DFT results

[r²SCAN] Ir2AgZn9 (space group P4/mmm), Al substituting for Zn (site 1 of 4), 1 in 36: substitutional energy = 0.1 eV
[MACE-MPA-0 (machine-learned potential)] chalcopyrite CuInSe2 (space group I-42d), point defect Gd_In, substituted fraction x = 1/8: substitutional energy = -2.2 eV
[r²SCAN] AgCrS4Ti (space group I212121), point defect Te_S (next to 1 Ag, 2 Cr and 1 Ti), substituted fraction x = 1/16: substitutional energy = 1.2 eV
[PBEsol] TiSi2-type Al2Ru, point defect Zn_Ru, substituted fraction x = 1/8: substitutional energy = 3.5 eV
[r²SCAN] ClF3K2Pd (space group Amm2), point defect Cu_Pd, substituted fraction x = 1/4: substitutional energy = -0.7 eV
[HSE06] PbHfO3 (space group P-1), N substituting for O (next to 3 Hf), 1 in 18 (remark: doubtful: a missing or small moment may come from starting with too little spin, or none): substitutional energy = 5.6 eV
[LDA] wolframite-type ScTaO4 (space group P2/c), Zn substituting for Sc, 1 in 4 (remark: doubtful: it includes the strain energy of another functional's geometry): substitutional energy = 8.0 eV
[PBEsol] La2GaAl7 (space group P4mm), Ce substituting for La (next to 12 Al and 4 Ga), 1 in 8: substitutional energy = 0.5 eV